Simulation summary

| Crystal | Functional | Lowest zone-centre optic mode frequency (negative when imaginary) [1/cm] |
|---|---|---|
| hexagonal InN | GFN1-xTB (tight binding) | 67.90 |